Computed values

PET-OMAD-S (machine-learned potential) predicts that a neutral vacant Sn site in NiAs-type SnAu (32-atom supercell, Au-rich conditions) has a defect formation energy of 0.97 eV.